Q: What does r2SCAN give for ordered CdS0.25Se0.5Te0.25 [P3m1] (-0.5% biaxial strain in the (0001) plane)?
A: The energy relative to the unstrained cell is 0.504 meV/atom and the mean in-plane stress, positive in tension is -0.412 GPa.

Task: estimate the PET-OMat-S (machine-learned potential) result for CoAuAs2S2 [P21].
Answer: volume 17.2 Å³ per atom

Task: estimate the WC result for NaBiRu2O6 [R3].
Answer: density of states within about 0.2 eV of the Fermi level 0.529 states/eV per atom, spin polarisation near the Fermi level -28.22 % and largest spin moment on one atom 1.252 μB

Task: estimate the PBEsol result for zinc-blende SnC.
Answer: calculated smallest direct gap 0.742 eV

Task: estimate the LDA (VWN) result for CrTiN2 [P4/mmm] (on the lattice of CrZrN2).
Answer: calculated band gap 0.00 eV

Task: estimate the LDA+U result for cubic double perovskite Ba2FeMoO6 (+1.5% uniaxial strain along [111], other dimensions held).
Answer: calculated band gap 0.00 eV

Task: estimate the HSE06 result for ordered Ge0.75Si0.25 [P63mc].
Answer: calculated band gap 0.66 eV

Q: What does PBEsol give for CoAg [P3m1] (-0.5% biaxial strain in the (0001) plane)?
A: The magnetic moment is 0.84 μB per atom.

Q: What does SevenNet-l3i5 (machine-learned potential) give for Ge2BiSbTe5 [P1] (P1 order with 67% unlike pairs)?
A: The volume is 33.2 Å³ per atom.

Q: What does PET-OMAD-S+D3(BJ) (machine-learned potential) give for In6PAs4Sb [Pm]?
A: The formation energy is -0.09 eV per atom.

Task: estimate the PBE result for YInSnMoS8 [I-4m2] (at 1.5 GPa) (remark: doubtful).
Answer: density of states within about 0.4 eV of the Fermi level 0.161 states/eV per atom

Q: What does PBEsol give for CoPt [P4/mmm] (on the lattice of PdPt)?
A: The calculated band gap is 0.00 eV.
Experiment gives unstrained CoPt (phase not stated) a band gap of 0 eV (metallic, no gap).

Q: What does PET-OMAD-S (machine-learned potential) give for W3MoO12 [I4mm] (-3% biaxial strain in the (001) plane, other dimensions held)?
A: The energy relative to the unstrained cell is 40.22 meV/atom and the mean in-plane stress, positive in tension is -16.02 GPa.

Q: What does PET-OMAD-S (machine-learned potential) give for ZrV4N5 [Immm]?
A: The volume is 9.2 Å³ per atom.

Q: What does MACE-MPA-0 (machine-learned potential) give for Pt2IrIn [P4/mmm]?
A: The volume is 16.3 Å³ per atom.

Q: What does LDA give for CdZnW2O6 [R3]?
A: The density of states within about 0.2 eV of the Fermi level is 0.449 states/eV per atom.

Q: What does PBE give for LiScF4 [R-3m] (at 2.5 GPa)?
A: The volume is 11.0 Å³ per atom.

Q: What does GW (G0W0@PBE) give for SrHfMoO6 [F-43m]?
A: The calculated smallest direct gap is 2.250 eV.

Task: estimate the revPBE result for Ba3HfSn2O9 [Cmmm] (remark: doubtful: it includes the strain energy of another functional's geometry).
Answer: formation energy -2.37 eV per atom

Task: estimate the PBE result for IrCu3Al8 [C2].
Answer: volume 15.2 Å³ per atom

Q: What does MACE-MPA-0 (machine-learned potential) give for TiAl [P-6m2] (remark: without LO-TO splitting)?
A: The highest zone-center phonon is 215 cm⁻¹.

Task: estimate the r2SCAN result for HfSn3O8 [P-42m].
Answer: electron effective mass 0.26 electron masses

Q: What does PBE give for RhPtCd4 [I4/mmm] (remark: doubtful: the k-mesh, or the interpolation on it, may be too coarse)?
A: The density of states within about 0.2 eV of the Fermi level is 0.353 states/eV per atom.

Q: What does PBE give for Ni2GaAl [P4/mmm] (+1% biaxial strain in the (110) plane)?
A: The lattice constant a is 4.086 Å, the lattice constant c is 2.956 Å, the density is 7.206 g/cm³, the mean distance to the nearest neighbour is 2.522 Å, the shortest distance from Ga to its first shell of neighbours is 2.522 Å and the longest distance from Ga to its first shell of neighbours is 2.522 Å.